DFT results

| Crystal | Space group | Method | V/N [A^3/atom] |
|---|---|---|---|
| Cd2SeTe | P-4m2 | WC | 31.3 |
| Zr3Si3N8 | P-6 | MACE-MPA-0 (machine-learned potential) | 13.5 |